[r2SCAN] Y10NiAl3 (space group P6_3/mmc): elastic constant C11 = 88.2 GPa, elastic constant C12 = 31.2 GPa, elastic constant C13 = 37.0 GPa, elastic constant C33 = 104 GPa, elastic constant C44 = 29.7 GPa
[r2SCAN] YNi4Ge2 (space group P42/mnm): interband contribution to ε2 at 0.5 eV = 77, interband contribution to ε2 at 0.75 eV = 60, interband contribution to ε2 at 1 eV = 38, interband contribution to ε2 at 1.25 eV = 33, interband contribution to ε2 at 1.5 eV = 23, interband contribution to ε2 at 2 eV = 18
[r²SCAN+rVV10] CH3NH3AsO2·H2O (space group P2_1): modulus of rigidity (G) = 9.5 GPa, Young modulus = 25.1 GPa, transverse contraction ratio = 0.32, crystal density = 2.03 g/cm3, bulk modulus (K) = 21.7 GPa, elastic anisotropy (universal index) = 1.6
[r2SCAN] SrPt6Au6 (space group Immm): Re εr at 633 nm wavelength = -7.2, imaginary permittivity ε″ at 633 nm = 17